Computed values

rev-vdW-DF2 on r2SCAN+rVV10 geometries run on La₂O₃ with an amorphous structure, reaction La-O + HF → La-F + H-O of one molecule with one La-O bond, lowest found in a search over such bonds (remark: the same calculation in r2SCAN+rVV10 missed its lab check on reaction energies; a learned potential made the glass; the search is unsure in glasses with a metal; the attacked bond doesn't fully break) finished: reaction energy relative to the gas-phase molecule and the pristine glass (negative = exothermic) = -2.91 eV
r2SCAN+rVV10//rev-vdW-DF2 run on the reaction Co(CH3CH(CH2)NC(CH3)NCH(CH3)CH3)* → Co* + CH3CH(CH2)NC(CH3)NCH(CH3)CH3* on Co/Si-terminated CoSi(100) (remark: this method puts whole depositions too far uphill; the energy of spin polarization is rev-vdW-DF2's; the slab's lower magnetic state isn't used) finished: reaction energy for separately adsorbed reactants and products = 0.57 eV
rev-vdW-DF2 run on reaction Rh(MeCp)* + H* → Rh* + MeCpH* on Rh(211), MeCpH: 1-methylcyclopentadiene (remark: this method puts whole depositions too far uphill) finished: reaction energy for separately adsorbed reactants and products = 0.38 eV
RPBE//r2SCAN+rVV10 run on bare TiN(100), reaction SiMe2(NMe2)2 → SiMe2(NMe2)* + NMe2* (dissociative adsorption), 1.16 nm² cell (remark: not checked against measurements) finished: reaction energy from separated reactants to product = 1.49 eV
HSE06-D3(BJ)//r2SCAN+rVV10 run on bare Ge(001)-2×1 surface, reaction Sb (adatom) + Ge (top layer) → Sb (top layer) + Ge (adatom) (an adatom's exchange into the top layer), 2.56 nm² cell (remark: not checked against measurements) finished: reaction energy = -0.27 eV
RPBE//rev-vdW-DF2 run on Si₂Cl₆* → SiCl₂SiCl₃* + Cl* on the Si-terminated NiSi₂(111) surface (remark: not checked against measurements) finished: reaction energy for separately adsorbed reactants and products = -0.78 eV
r2SCAN+rVV10 run on amorphous HfO₂ with 6.7×10¹⁴ OH/cm², reaction [C6H5S]* + Hf(NMe2)4 → NMe2* + [C6H5S]Hf(NMe2)3 (Hf(NMe2)4 = tetrakis(dimethylamido)hafnium) at a full inhibitor layer of benzenethiol (bound by PhSH + OH* → C6H5S* + H2O; 4.2 per nm²), 1.19 nm² cell (remark: not checked against measurements; one patch of a glass that a learned potential made) finished: E(adsorbed products) − E(separated reactants) = -0.67 eV, reaction energy from the separated reactants to the separated products = 0.06 eV
optB88-vdW//rev-vdW-DF2 run on reaction Sc(CH3CH(CH2)CH3)I2* → Sc(CH3C(CH2)CH3)I2* + H* on Al/Sc-terminated Al3Sc(111) (remark: this method puts whole depositions too far uphill) finished: reaction energy for separately adsorbed reactants and products = -0.01 eV
HSE06-D3(BJ)//r2SCAN+rVV10 run on amorphous Al2O3 with 7.2 OH per nm², reaction [CHO2]* + MoCl5 → Cl* + [CHO2]MoCl4* at a full inhibitor layer of HCOOH (bound by HCOOH + OH* → CHO2* + H2O; 4.5 per nm²), less one molecule per cell,, 1.11 nm² cell (remark: not checked against measurements; one patch of a glass that a learned potential made; other bonds change too; the slab has a lower form) finished: E(adsorbed products) − E(separated reactants) = -0.35 eV
r2SCAN+rVV10//rev-vdW-DF2 run on TiSi(210) surface reaction CH₃N* → CH₃* + N* (Si-terminated slab, cell edges b < c < a) (remark: not checked against measurements) finished: reaction energy for separately adsorbed reactants and products = 0.12 eV
r2SCAN+rVV10 run on W(110) with 0.9 Cl/nm² on the terrace, etch step *WCl + *Cl → WCl2(g) (the W is an adatom, and takes Cl from the terrace), 1.13 nm² cell (remark: not checked against measurements) finished: ΔE to the adsorbed final state, prior to desorption = 0.02 eV
r2SCAN on r2SCAN+rVV10 geometries run on organosilicate glass (SiCOH) with 25% of its bridges as Si-CH₂-Si (Si₃₂C₁₆O₄₈H₃₂ model), reaction Si-O + HCl → Si-Cl + H-O of one molecule with one Si-O bond, at one 1.63 Å bond picked for a low transition state, with the attacked Si bonded to 3 O and 1 C, and the leaving O to 2 Si at an angle of 130° to the bond (remark: the same calculation in r2SCAN+rVV10 missed its lab check on reaction energies; the glass is a bond-switching model; the attacked bond doesn't fully break) finished: reaction energy relative to the gas-phase molecule and the pristine glass (negative = exothermic) = 0.79 eV
rev-vdW-DF2 run on dissociation of adsorbed cyclo[C(CC)CHCH(O)CHCHCH] into cyclo[C(CC)CCH(O)CHCHCH]* and H* on Mo(111) (remark: not checked against measurements) finished: reaction energy for separately adsorbed reactants and products = -0.34 eV
optB88-vdW//rev-vdW-DF2 run on surface reaction Al(CH₃)₃I* + Cu* → Al(CH₃)₂I* + Cu(CH₃)* on the Al-terminated (001) surface of θ-CuAl₂ (remark: this method puts whole depositions too far uphill; the surface itself rearranges) finished: reaction energy for separately adsorbed reactants and products = -0.28 eV
RPBE//rev-vdW-DF2 run on the reaction OCCHCO* → CHCO* + CO* on Ru(10-11) (remark: not checked against measurements) finished: reaction energy for separately adsorbed reactants and products = -0.44 eV
RPBE//rev-vdW-DF2 run on AlH(CH₃)Br* → AlH(CH₃)* + Br* on the Al-terminated Al₃Ti(110) surface (remark: this method puts whole depositions too far uphill) finished: reaction energy for separately adsorbed reactants and products = 0.08 eV
RPBE//rev-vdW-DF2 run on surface reaction Al(CH₃)₂ClF* + TiF₃* → Ti(CH₃)F₃* + Al(CH₃)ClF* on the Al-terminated γ-TiAl(110) surface (remark: this method puts whole depositions too far uphill; may include the slab's own magnetism) finished: reaction energy for separately adsorbed reactants and products = -0.35 eV
optB88-vdW//rev-vdW-DF2 run on reaction SiC* → C* + Si* on Si-terminated NbSi2(10-12) (remark: not checked against measurements) finished: reaction energy for separately adsorbed reactants and products = 0.84 eV
rev-vdW-DF2 run on the reaction Al(CH3CH(CH2)CH3)3Cl* + NiCl* → Al(CH3CH(CH2)CH3)2Cl* + Ni(CH3CH(CH2)CH3)Cl* on Al/Ni-terminated NiAl(110) (remark: this method puts whole depositions too far uphill) finished: reaction energy for separately adsorbed reactants and products = -1.03 eV
RPBE//rev-vdW-DF2 run on the reaction C2H5* → C2H4* + H* on Al-terminated RuAl(100) (remark: not checked against measurements) finished: reaction energy for separately adsorbed reactants and products = 0.50 eV
optB88-vdW//rev-vdW-DF2 run on dissociation of adsorbed SiCl₂ into adsorbed SiCl and Cl on Ni/Si-terminated NiSi(010) (b < a < c setting) (remark: not checked against measurements) finished: reaction energy for separately adsorbed reactants and products = -0.30 eV
ωB97M-V//r2SCAN+rVV10 run on hydroxylated monoclinic ZrO2(-111), with 4.5 bridging OH per nm², reaction [C4H11O3P]* + Ru(tmm)(CO)3 → [C4H11O3P]Ru(tmm)(CO)2* + CO (Ru(tmm)(CO)3 = tricarbonyl(trimethylenemethane)ruthenium) at a full inhibitor layer of butylphosphonic acid (bound by BuPO3H2 + OH* → PC4H10O3* + H2O; 4.5 per nm²), 1.33 nm² cell (remark: not checked against measurements; the reference layer relaxed to a lower form) finished: E(adsorbed products) − E(separated reactants) = 0.96 eV
RPBE//rev-vdW-DF2 run on surface reaction Al(CH₃CH(CH₂)CH₃)3Br(ads) → Al(CH₃CH(CH₂)CH₃)2Br(ads) + CH₃CH(CH₂)CH₃(ads) on aluminum-terminated Al₃Ta(110) (remark: this method puts whole depositions too far uphill) finished: reaction energy for separately adsorbed reactants and products = -0.26 eV
r2SCAN+rVV10 run on H-covered Ge(110), reaction H* + H* → H2(g) (recombinative desorption) at two top atoms that surface each other across a trough (Ge-H and Sn-H), 1.36 nm² cell (remark: not checked against measurements) finished: E_rxn to fully separated products = 1.33 eV, energy change of reaction up to the adsorbed products = 1.29 eV, energy needed to release the adsorbed product into the gas phase = 0.04 eV
RPBE//rev-vdW-DF2 run on reaction Ir(MeCp)(cod)* → Ir(cod)* + (MeCp)* on Ir(211), cod: 1,5-cyclooctadiene (remark: this method puts whole depositions too far uphill) finished: reaction energy for separately adsorbed reactants and products = -2.12 eV
optB88-vdW//r2SCAN+rVV10 run on bare Si0.5Ge0.5(100), with buckled dimers (p(2×2)), reaction BCl3 → BCl2* + Cl*, 1.22 nm² cell (remark: not checked against measurements; one random arrangement of the alloy) finished: E(adsorbed products) − E(separated reactants) = -1.75 eV
optB88-vdW//rev-vdW-DF2 run on scission of SiClCH₂CHCH₂* into SiCH₂CHCH₂* and Cl* on the (100) face of the δ phase of Ni₂Si terminated by Ni (axes b < a < c) (remark: not checked against measurements) finished: reaction energy for separately adsorbed reactants and products = -0.16 eV
optB88-vdW//rev-vdW-DF2 run on CH₃NCH* → CH₃N* + CH* on TiSi₂(021) (C49, Si-term., a < c < b) (remark: not checked against measurements) finished: reaction energy for separately adsorbed reactants and products = -1.07 eV
r2SCAN+rVV10 run on carbon-doped oxide (SiCOH) with one CH3 per Si (amorphous Si₂₂C₂₂O₃₃H₆₆ model), reaction Si-CH3 + HF → Si-F + CH4 of one molecule with one Si-CH3 bond, at one 1.84 Å bond picked as typical, with the attacked Si bonded to 3 O and 1 C, and the leaving C to 3 H and 1 Si at angles of 110°, 111° and 112° to the bond (remark: this method missed its lab check on reaction energies; the glass is a bond-switching model) finished: ΔE_rxn (vs. free molecule + empty glass, by-product removed to the gas phase, negative = favourable) = -1.62 eV
RPBE//rev-vdW-DF2 run on SiI₂CH₃(a) → CH₃(a) + SiI₂(a) on the copper (111) surface (remark: not checked against measurements) finished: reaction energy for separately adsorbed reactants and products = 0.07 eV
r2SCAN+rVV10 run on biaxially strained (−1.5%) clean Si(001)-(2×1), reaction Sb (second layer) + Si (top layer) → Sb (top layer) + Si (second layer) (direct exchange between the top two layers; the two bonded atoms swap places directly, with no adatom or vacancy to help), 2.29 nm² cell (remark: not checked against measurements) finished: reaction energy = -1.31 eV
r2SCAN+rVV10 run on methylated amorphous SiO2 (a model of SiOCH), with 2.8 Si-CH3 and 1.4 OH per nm², reaction O-H* + Hf(NO3)4 → O-Hf(NO3)3* + HNO3, 1.45 nm² cell (remark: not checked against measurements; one patch of a glass that a learned potential made; other bonds change too; the product isn't quite the equation's; the slab may have a lower form) finished: reaction energy from the separated reactants to the separated products = -0.14 eV